[r2SCAN meta-GGA] ScMg5 (Cmmm): G-modulus = 17.5 GPa, Young's modulus = 46.2 GPa, Poisson ratio = 0.32, mass density = 2.02 g/cm³, bulk modulus = 43.0 GPa, universal anisotropy factor AU = 24
[r2SCAN+rVV10] GeAs (R3m): bulk resistivity times mean free path along the axis where the product is largest = 892 ×10⁻¹⁶ Ω m²